Computed values

S in place of Al at the Σ = 7 (321) symmetric tilt grain boundary (tilt axis [$\bar{1}$11]) in CsCl-type NiAl, solute replacing Al at 0.5 Å from the GB plane, coverage of 1 atom per 0.92 nm² / DFT (r2SCAN) (remark: not checked against measurements) / ΔE$_{seg}$ from a substitutional site in bulk NiAl (negative = attractive): -1.18 eV